Calculated properties

vdW-DF-C09 gives trigonal Al2PAs(11-20) surface [P3m1, #156] (7.9 Å film) a conduction band minimum below the vacuum level of 3.8 eV. PBE gives M'-type YTaO4(010) surface (16.6 Å film) a conduction band minimum below the vacuum level of 3.5 eV. PBEsol gives the (001) surface of CdCl2 [Pnnm] (5.8 Å film) a conduction band minimum below the vacuum level of 4.8 eV. HSE06@PBE gives a thin film exposing the (100) face of GaAl2As3 (about 8 Å thick ({110} on the underlying cubic axes)) a conduction band minimum below the vacuum level of 3.8 eV. PBEsol predicts that tetragonal CsTlClI(110) surface [P4mm, #99] (3.4 Å film) has a conduction band minimum below the vacuum level of 2.0 eV. r2SCAN gives an ultrathin sheet of monoclinic WMoTe4 [C2/m, #12] (2 layers) a conduction band minimum below the vacuum level of 3.8 eV. PBEsol predicts that trigonal GaAl2P3(11-20) surface [P3m1, #156] (5.8 Å film) has a conduction band minimum below the vacuum level of 5.2 eV. HSE06@PBE predicts that the V_{Se} (q = 0) defect (next to 3 In) in a sheet of InGaSe2 (under +2% of biaxial strain in its plane, 36-atom cell) (remark: doubtful) has a conduction band minimum below the vacuum level of 4.1 eV. PBE predicts that trigonal Al3P2As(11-20) surface [P3m1, #156] (3.9 Å film) has a conduction band minimum below the vacuum level of 3.8 eV. HSE06@PBE predicts that monoclinic RbAuI3(100) surface [C2/m, #12] (11.7 Å film) has a conduction band minimum below the vacuum level of 4.4 eV. PBE+D3(BJ) predicts that trigonal In2AlNP2(11-20) surface [P3m1, #156] (7.7 Å film) has a conduction band minimum below the vacuum level of 4.4 eV. PBEsol predicts that monoclinic GaAlAsP(010) surface [Cm, #8] (17.7 Å film) has a conduction band minimum below the vacuum level of 4.4 eV. PBE gives the (11-20) surface of SnGe5 [P3m1] (6.3 Å film, hydrogen-capped) a conduction band minimum below the vacuum level of 3.7 eV. r2SCAN+D3(BJ) gives 2H-CuInO2(11-20) surface (5.0 Å film) a conduction band minimum below the vacuum level of 4.1 eV. PBE+D3(BJ) gives orthorhombic Ca2SnO4(010) surface [Pbam, #55] (4.8 Å film) a conduction band minimum below the vacuum level of 2.4 eV. rev-vdW-DF2 predicts that a thin film exposing the (001) face of GeO2 (about 9 Å thick) has a conduction band minimum below the vacuum level of 6.8 eV. rSCAN gives an ultrathin sheet of tetragonal YOI [P4/nmm, #129] (1 layer) a conduction band minimum below the vacuum level of 2.7 eV. LDA gives the (11-20) surface of MgZnO2 [P3m1] (6.5 Å film) a conduction band minimum below the vacuum level of 3.9 eV. r2SCAN+D3(BJ) gives a sheet of Ga4Se3S [Cm] (2 layers) (remark: doubtful) a conduction band minimum below the vacuum level of 3.6 eV. PBE+D3 predicts that an ultrathin sheet of monoclinic CdHgCl4 [C2/m, #12] (2 layers) has a conduction band minimum below the vacuum level of 5.0 eV. PBEsol gives orthorhombic Na2PbO2(010) surface [P212121, #19] (6.8 Å film) a conduction band minimum below the vacuum level of 2.3 eV. HSE03 predicts that a thin film exposing the (11-20) face of CdS (about 8 Å thick) has a conduction band minimum below the vacuum level of 4.0 eV. RPBE gives tetragonal GaAl2SbAs2(100) surface [I-4m2, #119] (6.3 Å film) a conduction band minimum below the vacuum level of 4.6 eV. PBE+D3(BJ) predicts that monoclinic GeSiN2O(010) surface [Cc, #9] (8.4 Å film) has a conduction band minimum below the vacuum level of 4.2 eV.